Relaxed structures from a DFT study of Ti(C6H6)2 adsorbed on Si-terminated C54-TiSi2(111) precovered with 5.5 I per nm²

They can include metastable forms and reference structures, such as a clean host or a free molecule. Learned potentials proposed many of the starting structures, and made any amorphous part.

A slab (C12H12I10Si64Ti33, net moment 0.9 μB), relaxed in rev-vdW-DF2 with the first 40 atoms held:
131
Lattice="13.9682 0 0 -5.9337 13.0041 0 0 0 27.5" pbc="T T F"
Si 10.981 0.555 6
Si 1.509 2.181 6
Si 6.006 3.806 6
Si 10.502 5.432 6
Si 1.03 7.057 6
Si 5.526 8.683 6
Si -3.946 10.308 6
Si 0.551 11.934 6
Si 8.08 1.548 6.934
Si -1.392 3.174 6.934
Si 3.104 4.799 6.934
Si 7.601 6.425 6.934
Si -1.871 8.05 6.934
Si 2.625 9.676 6.934
Si 7.122 11.301 6.934
Si -2.35 12.927 6.934
Ti 13.449 0.798 7.256
Ti 3.977 2.423 7.256
Ti 8.473 4.049 7.256
Ti -0.999 5.674 7.256
Ti 3.498 7.3 7.256
Ti 7.994 8.925 7.256
Ti -1.478 10.551 7.256
Ti 3.019 12.176 7.256
Ti 6.051 0.165 8.19
Ti 10.548 1.791 8.19
Ti 1.076 3.416 8.19
Ti 5.572 5.042 8.19
Ti 10.068 6.667 8.19
Ti 0.597 8.293 8.19
Ti 5.093 9.918 8.19
Ti -4.379 11.544 8.19
Si 1.948 1.04 8.512
Si 6.445 2.666 8.512
Si 10.941 4.291 8.512
Si 1.469 5.917 8.512
Si 5.965 7.542 8.512
Si -3.506 9.168 8.512
Si 0.99 10.793 8.512
Si 5.486 12.419 8.512
Si 8.493 0.478 9.444
Si 12.962 2.12 9.426
Si 3.51 3.711 9.434
Si -1.457 6.994 9.434
Si 3.006 8.597 9.43
Si 7.524 10.225 9.442
Si -1.933 11.856 9.433
Si 8.024 5.337 9.452
Si 4.347 1.303 9.722
Si 8.838 2.928 9.733
Si -0.653 4.594 9.733
Si 3.83 6.198 9.725
Si 8.345 7.804 9.725
Si -1.116 9.448 9.736
Si 3.359 11.079 9.699
Si 7.852 12.708 9.73
Si 1.427 2.262 10.487
Si 5.952 3.914 10.494
Si 10.436 5.537 10.535
Si 5.474 8.79 10.489
Si -3.98 10.429 10.509
Si 10.914 0.669 10.551
Si 0.475 12.023 10.604
Si 0.982 7.101 10.666
Ti 6.812 1.515 11.14
Ti 11.285 3.149 11.106
Ti 1.86 4.692 11.097
Ti 6.318 6.392 11.112
Ti -3.169 8.027 11.103
Ti 1.338 9.629 11.095
Ti 5.858 11.258 11.114
Ti -3.629 12.898 11.101
Ti 13.369 0.829 12.018
Ti 3.918 2.501 11.957
Ti 8.424 4.122 11.961
Ti -0.996 5.782 12.038
Ti 3.38 7.328 12.005
Ti 7.939 8.978 11.981
Ti -1.522 10.701 11.986
Ti 2.903 12.215 11.969
Si -0.767 8.308 12.14
Si 3.768 9.866 12.123
Si 4.722 0.167 12.152
Si 9.265 1.757 12.221
Si -0.252 3.385 12.171
Si 8.739 6.628 12.18
Si 8.295 11.485 12.248
Si 4.263 4.998 12.278
Si 1.579 2.028 12.843
Si 6.095 3.518 12.84
Si 5.582 8.477 12.845
Si -3.851 9.982 12.849
Si 11.043 0.307 12.948
Si 10.638 5.263 12.889
Si 1.171 7.672 13.236
Si 0.662 12.161 13.198
I 3.853 6.147 14.714
I -0.26 4.946 14.795
I 4.002 11.63 14.77
I 8.049 12.684 14.757
I 3.295 2.133 14.865
I 7.536 4.089 14.94
I 7.304 8.657 14.915
I -2.312 10.488 14.854
H 12.372 2.231 14.953
H 9.925 2.359 15.321
H 9.599 6.582 15.448
H -1.993 7.333 15.393
I 1.16 8.785 15.574
I 0.489 12.973 15.666
C 11.99 2.425 15.954
C 10.613 2.507 16.155
C 10.24 6.452 16.321
C -2.402 6.887 16.3
H 0.012 2.562 16.85
C -1.06 2.62 17.035
Ti 11.558 4.567 16.953
C 10.113 2.848 17.439
C -1.548 6.706 17.431
H -0.506 7.018 17.372
H 8.689 5.497 17.523
C 9.729 5.817 17.49
H 9.039 2.913 17.602
C 12.414 2.833 18.329
C 11.022 2.956 18.535
C -2.089 6.2 18.627
C 10.536 5.777 18.665
H -0.866 2.942 19.168
H 10.64 3.128 19.539
H -1.462 6.106 19.514
H 10.12 5.382 19.59

A slab (I10Si64Ti32), relaxed in rev-vdW-DF2 with the first 40 atoms held:
106
Lattice="13.9682 0 0 -5.9337 13.0041 0 0 0 27.5" pbc="T T F"
Si 10.981 0.555 6
Si 1.509 2.181 6
Si 6.006 3.806 6
Si 10.502 5.432 6
Si 1.03 7.057 6
Si 5.526 8.683 6
Si -3.946 10.308 6
Si 0.551 11.934 6
Si 8.08 1.548 6.934
Si -1.392 3.174 6.934
Si 3.104 4.799 6.934
Si 7.601 6.425 6.934
Si -1.871 8.05 6.934
Si 2.625 9.676 6.934
Si 7.122 11.301 6.934
Si -2.35 12.927 6.934
Ti 13.449 0.798 7.256
Ti 3.977 2.423 7.256
Ti 8.473 4.049 7.256
Ti -0.999 5.674 7.256
Ti 3.498 7.3 7.256
Ti 7.994 8.925 7.256
Ti -1.478 10.551 7.256
Ti 3.019 12.176 7.256
Ti 6.051 0.165 8.19
Ti 10.548 1.791 8.19
Ti 1.076 3.416 8.19
Ti 5.572 5.042 8.19
Ti 10.068 6.667 8.19
Ti 0.597 8.293 8.19
Ti 5.093 9.918 8.19
Ti -4.379 11.544 8.19
Si 1.948 1.04 8.512
Si 6.445 2.666 8.512
Si 10.941 4.291 8.512
Si 1.469 5.917 8.512
Si 5.965 7.542 8.512
Si -3.506 9.168 8.512
Si 0.99 10.793 8.512
Si 5.486 12.419 8.512
Si 8.446 0.471 9.424
Si 12.959 2.092 9.437
Si 3.502 3.719 9.435
Si -1.461 6.966 9.442
Si 7.549 10.242 9.434
Si -1.95 11.865 9.422
Si 7.999 5.351 9.454
Si 3.057 8.588 9.452
Si 4.345 1.308 9.737
Si 8.831 2.923 9.736
Si -0.643 4.548 9.723
Si 3.859 6.179 9.711
Si 8.345 7.843 9.735
Si -1.142 9.469 9.72
Si 3.345 11.089 9.732
Si 7.876 12.694 9.729
Si 10.883 0.661 10.513
Si 1.451 2.31 10.531
Si 5.948 3.933 10.519
Si 10.443 5.523 10.486
Si 0.982 7.156 10.487
Si 5.473 8.786 10.479
Si -3.979 10.368 10.643
Si 0.478 11.982 10.656
Ti 6.772 1.509 11.118
Ti 11.277 3.135 11.116
Ti 1.819 4.786 11.092
Ti 6.316 6.413 11.111
Ti -3.108 7.971 11.114
Ti 1.38 9.591 11.103
Ti 5.837 11.264 11.133
Ti -3.659 12.898 11.101
Ti 13.35 0.883 11.983
Ti 3.898 2.528 11.985
Ti 8.441 4.127 11.978
Ti -1.003 5.724 11.977
Ti 3.475 7.364 11.951
Ti 8.026 9.04 12.008
Ti -1.554 10.61 11.992
Ti 2.853 12.223 12.007
Si 4.657 0.132 12.135
Si 8.249 11.53 12.146
Si 9.206 1.757 12.198
Si -0.205 3.373 12.165
Si 4.302 5.027 12.165
Si 8.751 6.648 12.246
Si -0.7 8.249 12.25
Si 3.711 9.892 12.326
Si 10.624 5.226 12.84
Si 1.173 6.812 12.846
Si 5.669 8.586 12.807
Si 10.991 0.313 12.866
Si 1.563 1.844 12.88
Si 6.097 3.543 12.875
Si -3.792 10.77 13.24
Si 0.614 12.409 13.272
I 8.674 7.985 14.646
I -0.8 9.513 14.62
I 3.367 10.989 14.73
I 3.109 2.447 14.85
I 12.624 0.683 14.878
I 7.726 3.921 14.882
I -1.664 5.298 14.891
I 2.878 6.895 14.892
I 6.259 0.152 15.699
I -3.999 11.569 15.662
